Calculated properties

r2SCAN predicts that rhombohedral MnPdTi2O6 in R3 has a magnetic moment per atom of 0.30 Bohr magnetons per atom.
PBE predicts that monoclinic Mn3CoB4 in Pm has a magnetic moment per atom of 0.69 Bohr magnetons per atom.
PBEsol predicts that cubic MnPtAlSn in F-43m (same cell size and shape as MnNiAlSn) has a magnetic moment per atom of 0.86 Bohr magnetons per atom.
r2SCAN gives rhombohedral Fe4Ni in R-3m (6 GPa) a magnetic moment per atom of 2.37 Bohr magnetons per atom. In experiments on Fe0.8Ni0.2 (alloy) at ambient pressure, the saturation moment per atom is 2.22 μB.
optB86b-vdW gives tetragonal CuSn2ZnO4 in P4/nmm (remark: doubtful) a magnetic moment per atom of 0.04 Bohr magnetons per atom.
HSE06 gives a sheet of VOBr (biaxial in-plane strain ε = +4%) a magnetic moment per atom of 0.67 Bohr magnetons per atom.
r2SCAN gives monoclinic Li2MnPtO4 in P2/c a magnetic moment per atom of 0.00 Bohr magnetons per atom.
PBE gives RuVO4 in P21/c (on the lattice of RuNbO4) a magnetic moment per atom of 0.18 Bohr magnetons per atom.
HSE06 predicts that tetragonal Sr2ZrRuO6 in I4/m (-3% biaxial strain parallel to (001)) has a magnetic moment per atom of 0.20 Bohr magnetons per atom.
r2SCAN predicts that monoclinic CrPS4 in C2/m (-1.5% biaxial strain parallel to (001)) has a magnetic moment per atom of 0.50 Bohr magnetons per atom.
PBE predicts that LiFeS2 in P-3m1 (+5.4% shear strain between [0001] and [1-100]) has a magnetic moment per atom of 0.25 Bohr magnetons per atom.
PBE+U gives Cs5RbMn2O5 in Cm a magnetic moment per atom of 0.00 Bohr magnetons per atom.
PBE predicts that WVO4 in Cmmm has a magnetic moment per atom of 0.36 Bohr magnetons per atom.
TPSS gives L12 MnZn3 in Pm-3m (remark: not the ground state) a magnetic moment per atom of 0.65 Bohr magnetons per atom.
PBE+U predicts that hexagonal GdAl3BC2 in P63mc has a magnetic moment per atom of 1.00 Bohr magnetons per atom.
PBEsol predicts that RbKRhF6 in F-43m (+1.5% uniaxial strain along [001]) has a magnetic moment per atom of 0.11 Bohr magnetons per atom.
r2SCAN predicts that orthorhombic Rb2KMn2O4 in Cmcm has a magnetic moment per atom of 0.78 Bohr magnetons per atom.
PBE predicts that Bi2IrMnO6 in P4mm has a magnetic moment per atom of 0.43 Bohr magnetons per atom.
PBE gives orthorhombic Mn3NiSi2 in Pmc21 a magnetic moment per atom of 0.97 Bohr magnetons per atom.
PBE predicts that monoclinic Co3Pd2Ni3 in Pm (+2% biaxial strain parallel to (001)) has a magnetic moment per atom of 1.03 Bohr magnetons per atom.
PBE predicts that orthorhombic FeCo3 in Cmmm (uniaxial strain ε = +0.75% along [001]) has a magnetic moment per atom of 1.84 Bohr magnetons per atom.
PBEsol predicts that orthorhombic NiHgO4 in Amm2 has a magnetic moment per atom of 0.03 Bohr magnetons per atom.
PBEsol gives rhombohedral Mg2Mn3AlSe8 in R-3m (+1% biaxial strain parallel to (11-20)) a magnetic moment per atom of 0.85 Bohr magnetons per atom.
MS2 predicts that trigonal TiSn in P-3m1 has a magnetic moment per atom of 0.64 Bohr magnetons per atom.